Li2GeZrSe4 in P2/m, P substituting for Se (next to 1 Ge, 3 Li and 2 Zr), 1 in 16 | hybrid DFT (HSE06) | theoretical max. energy gap near E$_F$: 0.350 eV | theoretical highest occupied to lowest unoccupied eigenvalue gap: 0.000 eV
tetragonal GaLaRh in No. 129 | PET-MAD-S 1.6 (machine-learned potential) | G$_{Hill}$: 27.58 GPa | Young's modulus (Voigt–Reuss–Hill average): 69.84 GPa | stiffness matrix element C11: 99.76 GPa | stiffness matrix element C12: 43.78 GPa | stiffness matrix element C13: 29.31 GPa | stiffness matrix element C33: 61.73 GPa
UAs in Fm-3m, (001) surface, 8.5 Å film | rVV10 | DOS near E$_F$ (about ±0.2 eV): 2.210 states/eV per atom | degree of spin polarisation around E$_F$: 75.14 % | largest local spin magnetic moment μ$_{spin}$: 2.038 μB
tetragonal MoNbW$_6$ in No. 123, neutral W monovacancy (V$_{W}$) (site 3 of 3), 32-atom cell, from the pure elements | N12 (remark: doubtful: it includes the strain energy of another functional's geometry) | E$_{form}$: 3.90 eV